TiN(100) (clean surface), reaction Ru(EtCp)2 → C14H17Ru* + H* (by C-H scission, on the surface's metal atoms; Ru(EtCp)2 = bis(ethylcyclopentadienyl)ruthenium) at a full inhibitor layer of diethyl disulfide (bound by Et2S2 → 2 C2H5S*; 2.8 per nm²), A = 1.78 nm² per cell | optB88-vdW//r2SCAN+rVV10 (remark: not checked against measurements; from a constrained structure, not a true saddle; its electronic state is in doubt) | TS energy relative to separated reactants 2.12 eV | reaction barrier from the adsorbed state 2.95 eV | ΔE‡ shift of the TS level by the inhibitor (inhibited − uninhibited, best site on each) 1.91 eV
bare W(110) surface, reaction Hf(MeCp)2Me(OMe) → Hf(MeCp)2(OMe)* + Me* (Hf(MeCp)2Me(OMe) = methoxo(methyl)bis(methylcyclopentadienyl)hafnium) at a full inhibitor layer of butanethiol (bound by BuSH → C4H9S* + ½ H2; 6.1 per nm²), less one molecule per cell,, A = 1.48 nm² per cell | rev-vdW-DF2//r2SCAN+rVV10 (remark: not checked against measurements; from a constrained structure, not a true saddle; the reference layer relaxed to a lower form) | TS energy relative to separated reactants 5.42 eV | reaction barrier from the adsorbed state 6.06 eV | ΔE‡ shift of the TS level by the inhibitor (inhibited − uninhibited, best site on each) 7.97 eV
bare Ru(0001) surface, reaction Mn(EtCp)2 → Mn(EtCp)* + EtCp* (Mn(EtCp)2 = bis(ethylcyclopentadienyl)manganese), A = 1.01 nm² per cell | RPBE//r2SCAN+rVV10 (remark: r2SCAN+rVV10 missed its lab check on barriers; from a constrained structure, not a true saddle; the gas's spin state is unsure) | TS energy relative to separated reactants -0.06 eV
amorphous HfO<sub>2</sub> with 6.7×10¹⁴ OH/cm², reaction [C4H10O3Si]H* + HfCl4 → [C4H10O3Si]HfCl3* + HCl at a full inhibitor layer of butyltrihydroxysilane (bound by Si(nBu)(OH)3 + OH* → SiC4H11O3* + H2O; 4.2 per nm²), less one molecule per cell,, A = 1.19 nm² per cell | rev-vdW-DF2//r2SCAN+rVV10 (remark: not checked against measurements; an unconfirmed saddle; one patch of a glass that a learned potential made; the reference layer relaxed to a lower form) | TS energy relative to separated reactants -0.20 eV | reaction barrier from the adsorbed state 1.17 eV
amorphous SiO<sub>2</sub> with 4.1×10¹⁴ OH/cm², reaction O-H* + HfCl4 → O-HfCl3* + HCl at a full inhibitor layer of benzoic acid (bound by PhCOOH + OH* → C7H5O2* + H2O; 3.4 per nm²), less one molecule per cell,, A = 1.45 nm² per cell | ωB97M-V//r2SCAN+rVV10 (remark: not checked against measurements; one patch of a glass that a learned potential made; the slab has a lower form) | TS energy relative to separated reactants -0.60 eV | reaction barrier from the adsorbed state 1.09 eV | ΔE‡ shift of the TS level by the inhibitor (inhibited − uninhibited, best site on each) 0.11 eV | reaction energy to the adsorbed products, relative to the separated reactants -0.67 eV | ΔE, separated reactants → separated products -0.78 eV
bare Cu(100), reaction Ru(tmm)(CO)3 → Ru(tmm)(CO)2* + CO* (Ru(tmm)(CO)3 = tricarbonyl(trimethylenemethane)ruthenium) at a full inhibitor layer of aniline (bound by aniline → C6H6N* + ½ H2; 3.9 per nm²), 1.01 nm² cell | r2SCAN+rVV10 (remark: not checked against measurements; a surface atom is drawn up, over an unknown barrier; from a constrained structure, not a true saddle) | TS energy relative to separated reactants 2.04 eV | reaction barrier from the adsorbed state 2.67 eV | ΔE‡ shift of the TS level by the inhibitor (inhibited − uninhibited, best site on each) 3.29 eV